Task: estimate the r2SCAN result for a (10-11) film of TiO (about 7 Å thick, with N for the outermost O).
Answer: WF 3.69 eV

Task: estimate the vdW-DF-cx result for a (111) film of TiPt3 (about 9 Å thick, with Ni for the outermost Pt).
Answer: WF 4.42 eV

Task: estimate the PBEsol result for the (110) surface plane of Si (silicon) (7.7 Å slab, dangling bonds saturated with H).
Answer: CBM depth below vacuum 3.63 eV

Q: What does HSE06@PBE give for a sheet of Ge2Sb2Se5 [P-3m1] (2 layers)?
A: The theoretical energy gap is 0.53 eV.

Q: What does LDA give for an atomically thin sheet of STeTi?
A: The theoretical energy gap is 0.00 eV.

Task: estimate the PET-OMat-S+D3(BJ) (machine-learned potential) result for an atomically thin sheet of 1T-tin diselenide (2-layer slab).
Answer: energy of cleavage 0.39 J/m2

Task: estimate the r2SCAN result for monoclinic S2Se5Sn7(110) surface [C2/m] (8.1 Å slab).
Answer: theoretical minimum direct band gap 1.095 eV

Task: estimate the PBE+D3(BJ) result for an atomically thin sheet of rhombohedral NbSe2 (niobium diselenide) [R-3m] (4-layer slab).
Answer: theoretical energy gap 0.00 eV
Measurements on bulk NbSe2 (trigonal prismatic polymorph) find a band gap of 0 eV (a metal, no gap).